Computed values

GaAs, Ir substituting for Ga, charge +1, spin 1/2, about C3v symmetry, nucleus: Ir with 4 As at 2.38 to 2.40 Å, part of the defect and with the most spin by DD-PBE0 on HSE06 geometries (remark: transition-metal guests' couplings missed their lab check; sensitive to the k-mesh; much of the isotropic part may be the PAW potential's error; the PAW potential made test molecules' isotropic parts too large; the orbital term is left out, and may be large; the isotropic part lacks core polarization) -> isotropic ¹⁹³Ir hyperfine coupling a -22.1 MHz
monoclinic ZrO2 (P2_1/c, No. 14), Ir substituting for Zr, charge -2, spin 1/2, about C1 symmetry, nucleus: Ir with 4 O at 1.93 to 2.07 Å and 1 Zr at 2.83 Å, part of the defect and with the most spin by HSE06 hybrid DFT (remark: transition-metal guests' couplings missed their lab check; this charge is never the stable one; much of the isotropic part may be the PAW potential's error; the PAW potential made test molecules' isotropic parts too large; the orbital term is left out, and may be large; the isotropic part lacks core polarization; in a test radical the isotropic part was over 25% off the all-electron value) -> isotropic ¹⁹³Ir hyperfine coupling a -40.2 MHz
low quartz (SiO2), interstitial Ir, charge 0, spin 1/2, about C1 symmetry, nucleus: Ir with 2 O at 1.97 to 2.11 Å and 1 Si at 2.25 Å, part of the defect and with the most spin by HSE06 hybrid DFT (remark: transition-metal guests' couplings missed their lab check; much of the isotropic part may be the PAW potential's error; the PAW potential made test molecules' isotropic parts too large; the orbital term is left out, and may be large; the isotropic part lacks core polarization; in a test radical the isotropic part was over 25% off the all-electron value) -> isotropic ¹⁹³Ir hyperfine coupling a 323 MHz
4H-SiC (P6_3mc, No. 186), Ir substituting for Si, 4H polytype, charge -1, spin 1, on the hexagonal site of Si, about Cs symmetry, nucleus: Ir with 4 C at 2.01 to 2.08 Å, part of the defect and with the most spin by HSE06 hybrid DFT (remark: transition-metal guests' couplings missed their lab check; the ground state is unsure; much of the isotropic part may be the PAW potential's error; the PAW potential made test molecules' isotropic parts too large; the orbital term is left out, and may be large; the isotropic part lacks core polarization; in a test radical the isotropic part was over 25% off the all-electron value) -> isotropic ¹⁹³Ir hyperfine coupling a -29.5 MHz
zinc-blende SiGe (F-43m, No. 216), Ir substituting for Si, an ordered alloy, charge 0, spin 1/2, about C3v symmetry, nucleus: Ir with 4 Ge at 2.38 to 2.39 Å, part of the defect and with the most spin by HSE06 hybrid DFT (remark: transition-metal guests' couplings missed their lab check; much of the isotropic part may be the PAW potential's error; the PAW potential made test molecules' isotropic parts too large; the orbital term is left out, and may be large; the isotropic part lacks core polarization; in a test radical the isotropic part was over 25% off the all-electron value) -> isotropic ¹⁹³Ir hyperfine coupling a -13.8 MHz